Simulation summary

At the r2SCAN+rVV10 level, Cs$_2$ZnTe$_2$ (space group No. 72) shows a m*$_h$,a of 0.98 mₑ, a m$_h$* along c of 1.2 mₑ and a hole mass along the b-axis of 21 mₑ.